Calculated properties

CHNC(CH₃)NC(a) → CH₃CNCH(a) + CN(a) on the iridium (111) surface | harmonic transition-state theory on RPBE//rev-vdW-DF2 | log10(k1/s⁻¹), forward step, T = 200 °C: -5.7 | log10(k1/s⁻¹), forward step, T = 300 °C: -2.4 | log10(k1/s⁻¹), forward step, T = 400 °C: -0.1 | log10 of the reverse rate coefficient in s⁻¹ per surface site at 300 °C, for unit coverages of the reacting species: 5.9